Simulation summary

[PBE0-D3(BJ)//ωB97X-D3(BJ)] WH2Cl4 + AlH3 → WH3Cl3 + AlH2Cl (gas-phase ligand exchange) (remark: not checked against measurements): reaction enthalpy at 298 K = -122.5 kJ/mol
[r²SCAN-D4//ωB97X-D3(BJ)] the gas-phase protolysis Sc(NH2)Br2 + NH3 → Sc(NH2)2Br + HBr (remark: the same calculation in ωB97M-V missed its lab check on transition metals' reaction enthalpies): reaction enthalpy at 298 K = 110.1 kJ/mol
[PW6B95-D3(BJ)//ωB97X-D3(BJ)] formation of Al(CH2)(CH3)2 and HBr from Al(CH3)3 and a free Br atom via gas-phase abstraction: reaction enthalpy at 298 K = 47.4 kJ/mol
[PBE0-D3(BJ)//ωB97X-D3(BJ)] gas-phase ligand exchange Ir(Me-amd)(CO)2 + SiH2Cl2 → IrCl(CO)2 + SiH2ClN(C(CH3)(NCH3))(CH3), Me-amd: N,N'-dimethylacetamidinate (remark: not checked against measurements): reaction enthalpy at 298 K = 76.7 kJ/mol
[r²SCAN-D4//ωB97X-D3(BJ)] gas-phase oxidative addition Mo(EtCp)2 + H2O → MoH(EtCp)2(OH) (remark: the same calculation in ωB97M-V missed its lab check on transition metals' reaction enthalpies): reaction enthalpy at 298 K = -113.2 kJ/mol
[r²SCAN-D4//ωB97X-D3(BJ)] PtHCl(CO)2 + BH3 → PtH2(CO)2 + BH2Cl (gas-phase ligand exchange) (remark: not checked against measurements): reaction enthalpy at 298 K = -58.1 kJ/mol
[ωB97M-V//ωB97X-D3(BJ)] gas-phase abstraction TaH3Cp2 + F → TaH2Cp2 + HF (remark: this method missed its lab check on transition metals' reaction enthalpies; strong spin-orbit coupling is left out): reaction enthalpy at 298 K = -301.5 kJ/mol, Gibbs energy of reaction at 100 °C and 1 bar = -309.9 kJ/mol, Gibbs energy of reaction at 200 °C and 1 bar = -312.1 kJ/mol, Gibbs energy of reaction at 300 °C and 1 bar = -314.2 kJ/mol, Gibbs energy of reaction at 400 °C and 1 bar = -316.3 kJ/mol
[PW6B95-D3(BJ)//ωB97X-D3(BJ)] the gas-phase ligand exchange Ni(CH2CHCH2)Cp + SiH(CH3)3 → NiHCp + Si(CH2CHCH2)(CH3)3 (remark: not checked against measurements): reaction enthalpy at 298 K = 91.6 kJ/mol
[PW6B95-D3(BJ)//ωB97X-D3(BJ)] gas-phase insertion Al(CH3CH(CH3)O)(CH3)2 + SiHCl → Al(CH3CH(CH3)O)(SiHClCH3)(CH3): reaction enthalpy at 298 K = -193.7 kJ/mol
[ωB97M-V//ωB97X-D3(BJ)] the gas-phase protolysis Sc(N(CH3)2)3 + HCOOH → Sc(N(CH3)2)2(HCOO) + HN(CH3)2 (remark: this method missed its lab check on transition metals' reaction enthalpies): reaction enthalpy at 298 K = -163.0 kJ/mol, Gibbs energy of reaction at 100 °C and 1 bar = -163.5 kJ/mol, Gibbs energy of reaction at 200 °C and 1 bar = -163.8 kJ/mol, Gibbs energy of reaction at 300 °C and 1 bar = -164.2 kJ/mol, Gibbs energy of reaction at 400 °C and 1 bar = -164.6 kJ/mol
[PBE0-D3(BJ)//ωB97X-D3(BJ)] Ti(CH3)Cl3 + SiH2I2 → Ti(CH3)Cl2I + SiH2ClI (gas-phase ligand exchange) (remark: not checked against measurements): reaction enthalpy at 298 K = 1.8 kJ/mol
[PW6B95-D3(BJ)//ωB97X-D3(BJ)] the gas-phase protolysis MoOClI3 + HI → MoOI4 + HCl (remark: the same calculation in ωB97M-V missed its lab check on transition metals' reaction enthalpies): reaction enthalpy at 298 K = 0.8 kJ/mol
[ωB97M-V//ωB97X-D3(BJ)] the gas-phase protolysis Pt(MeCp)(CH3)3 + HBr → Pt(MeCp)(CH3)2Br + CH4 (remark: this method missed its lab check on transition metals' reaction enthalpies): reaction enthalpy at 298 K = -98.8 kJ/mol, Gibbs energy of reaction at 100 °C and 1 bar = -95.1 kJ/mol, Gibbs energy of reaction at 200 °C and 1 bar = -94.2 kJ/mol, Gibbs energy of reaction at 300 °C and 1 bar = -93.3 kJ/mol, Gibbs energy of reaction at 400 °C and 1 bar = -92.2 kJ/mol
[ωB97M-V//ωB97X-D3(BJ) (ωB97X-V for some structures)] gas-phase oxidative addition Ru(cymene) + Si2H6 → Ru(cymene)(SiH3)2, cymene: p-cymene (remark: this method missed its lab check on transition metals' reaction enthalpies; a species has a lower, rearranged form; a species is a high-lying triplet, not what would really form): reaction enthalpy at 298 K = -175.5 kJ/mol, Gibbs energy of reaction at 100 °C and 1 bar = -113.2 kJ/mol, Gibbs energy of reaction at 200 °C and 1 bar = -95.5 kJ/mol, Gibbs energy of reaction at 300 °C and 1 bar = -77.8 kJ/mol, Gibbs energy of reaction at 400 °C and 1 bar = -60.0 kJ/mol
[ωB97M-V//ωB97X-D3(BJ)] the gas-phase oxidative addition RhH(PF3)3 + H2O → RhH2(OH)(PF3)3 (remark: this method missed its lab check on transition metals' reaction enthalpies; a species has a lower, rearranged form): reaction enthalpy at 298 K = 49.9 kJ/mol, Gibbs energy of reaction at 100 °C and 1 bar = 109.9 kJ/mol, Gibbs energy of reaction at 200 °C and 1 bar = 126.1 kJ/mol, Gibbs energy of reaction at 300 °C and 1 bar = 142.1 kJ/mol, Gibbs energy of reaction at 400 °C and 1 bar = 158.0 kJ/mol
[CCSD(T)//ωB97X-D3(BJ)] the gas-phase ligand exchange MoHCl4 + SiH4 → MoH2Cl3 + SiH3Cl (remark: not checked against measurements): reaction enthalpy at 298 K = -41.5 kJ/mol
[PBE0-D3(BJ)//ωB97X-D3(BJ)] gas-phase abstraction Sc(acac)3 + CH3 → Sc(CH3C(O)CHC(CH2)O)(acac)2 + CH4, acac: acetylacetonate (remark: the same calculation in ωB97M-V missed its lab check on transition metals' reaction enthalpies): reaction enthalpy at 298 K = -47.4 kJ/mol
[CCSD(T)//ωB97X-D3(BJ)] gas-phase conversion of Ir(NH2)F5 to Ir(NH2)2F4 via protonolysis by NH3 with release of HF (remark: the same calculation in ωB97M-V missed its lab check on transition metals' reaction enthalpies; strong spin-orbit coupling is left out): reaction enthalpy at 298 K = -83.9 kJ/mol
[r²SCAN-D4//ωB97X-D3(BJ)] SiH2I2 + Al(CH3)2Cl → SiHClI2 + AlH(CH3)2 (gas-phase ligand exchange) (remark: not checked against measurements): reaction enthalpy at 298 K = 86.6 kJ/mol
[CCSD(T)//ωB97X-D3(BJ)] formation of AlH(CH2)(CH3) and OH from AlH(CH3)2 and a free O atom via gas-phase abstraction: reaction enthalpy at 298 K = -17.2 kJ/mol
[PBE0-D3(BJ)//ωB97X-D3(BJ)] gas-phase conversion of Nb(OH)3F2 to Nb(OH)4F via protonolysis by H2O with release of HF (remark: the same calculation in ωB97M-V missed its lab check on transition metals' reaction enthalpies): reaction enthalpy at 298 K = 36.1 kJ/mol
[ωB97M-V//ωB97X-D3(BJ)] gas-phase insertion Si(CH3)3(N(CH3)2) + GeH2 → CH3GeH2Si(CH3)2N(CH3)CH3: reaction enthalpy at 298 K = -141.6 kJ/mol, Gibbs energy of reaction at 100 °C and 1 bar = -84.7 kJ/mol, Gibbs energy of reaction at 200 °C and 1 bar = -68.7 kJ/mol, Gibbs energy of reaction at 300 °C and 1 bar = -52.8 kJ/mol, Gibbs energy of reaction at 400 °C and 1 bar = -36.9 kJ/mol
[ωB97M-V//ωB97X-D3(BJ)] TiF4 + In(CH3)3 → Ti(CH3)F3 + In(CH3)2F (gas-phase ligand exchange) (remark: not checked against measurements): reaction enthalpy at 298 K = 65.6 kJ/mol, Gibbs energy of reaction at 100 °C and 1 bar = 61.6 kJ/mol, Gibbs energy of reaction at 200 °C and 1 bar = 60.2 kJ/mol, Gibbs energy of reaction at 300 °C and 1 bar = 58.7 kJ/mol, Gibbs energy of reaction at 400 °C and 1 bar = 57.2 kJ/mol
[PBE0-D3(BJ)//ωB97X-D3(BJ)] the gas-phase abstraction Si(CH3)3(N(CH3)2) + Br → Si(CH2)(CH3)2(N(CH3)2) + HBr: reaction enthalpy at 298 K = 52.5 kJ/mol